Simulation summary

With HSE06, we obtain for Ca$_{i}$ in Ca$_{3}$B$_{2}$N$_{4}$ in Pnnm (remark: further charges may be stable) a (2+/+) CTL above the VBM of 3.45 eV, a (2+/+) CTL below the CBM of 0.12 eV, a (+/0) CTL above the VBM of 3.54 eV and a donor ionization energy (+/0) of 0.03 eV.
With r2SCAN with HSE06 band edges, we obtain for Cl on O's site in M'-LuTaO4 in P2/c (site 4g at 0.25 0.08 0.59) (remark: further charges may be stable) a zero-phonon line energy E$_{ZPL}$ for capture of a hole by the defect with charge 0 of 4.84 eV, a Franck–Condon relaxation energy on hole trapping by the 0 charge state of 0.82 eV, a mean phonon energy E$_{ph}$ for capture of a hole by the 0 charge state of 73 meV, a lower bound on the Huang–Rhys factor S for hole capture in charge state 0 of 11.1, a classical barrier height E$_{b}$ for nonradiative h⁺ capture at q = 0 of 4.96 eV and a peak emission energy E$_{em}$ for hole capture at charge 0 (if radiative) of 4.02 eV.
With r2SCAN, we obtain for the (102) surface of BaPr2ZnO5 in I4/mcm (ending in Pr over O) (remark: 4f levels left out) a theoretical E$_{g}$,surf of 3.23 eV.
With r2SCAN with HSE06 band edges, we obtain for Mg$_{Er}$ in zircon-type ErPO$_{4}$ (in the growth that favours it most) (remark: further charges may be stable) a formation energy with the Fermi level at midgap of -0.63 eV.
Calculations on P$_{S}$ in In$_{6}$S$_{7}$ in P2$_{1}$/m (site 2e at 0.24 0.25 0.23) with r2SCAN with HSE06 band edges (remark: further charges may be stable) yield a FWHM at 300 K of the luminescence from electron capture by a centre of charge 0 of 0.29 eV.
With r2SCAN, we obtain for a self-trapped electron in ScVO2(SeO3)2 in P21/c a trapping energy of 0.82 eV, an energy level below the conduction band minimum of 1.71 eV and a structural distortion energy ΔE$_{dist}$ of 0.89 eV.
Calculations on the CoB(100) surface in Pnma (terminated by Co over B) with r2SCAN yield a tensile surface stress τ averaged over in-plane directions of 2.0 N/m.
With r2SCAN, we obtain for V$_{Al}^{0}$ in Ca$_{4}$Al$_{2}$Si$_{2}$O$_{11}$ in C2 (Al-rich) a ΔE$_{f}$ of 11.53 eV.